Calculated properties

r²SCAN with HSE06 band edges predicts that Mo on Ga2AsSb(001) (remark: this method failed a lab check: a barrier's change between two contacts on one III–V crystal; this method failed a lab check: a barrier's change between two nitrides or other such compounds on Si or Ge) has an n-type Schottky barrier height of 0.227 eV and a p-type Schottky barrier height of 0.185 eV. r²SCAN+rVV10 with HSE06 band edges gives P4/nmm HfSiS(001) on I4mm BaSrTi2O6(110) [perovskite (100)] (remark: this method failed a lab check: a barrier's change between two metals on one substrate) an n-type Schottky barrier height of 0.976 eV and a p-type Schottky barrier height of 2.33 eV.